Q: What does HSE06 hybrid DFT give for the Hf_Ta defect (site 3 of 3) in Ta₅Mo [C2/m, no. 12] (1/20 substitution)?
A: The substitution energy is 0.49 eV.

Q: What does HSE06 hybrid DFT give for the (110) surface plane of Mg₅Ni [P4/mmm, no. 123] (4.4 Å thick film)?
A: The electron work function is 3.37 eV.

Task: estimate the r2SCAN meta-GGA result for the C_N defect (next to 2 Hf and 4 Nb) in HfNb₄N₅ [I4/m, no. 87] (1/20 substitution).
Answer: a-axis length 7.091 Å, cell length c 4.381 Å, average distance from the dopant site to its 6 nearest neighbors 2.253 Å and relative change in volume per atom 0.177 %

Task: estimate the DFT (PBEsol) result for the (101) surface plane of Sc₅Ni₄Zn [P4/mmm, no. 123] (12.4 Å thick film) (remark: doubtful).
Answer: DOS within ~0.2 eV of E_F 0.782 states/eV per atom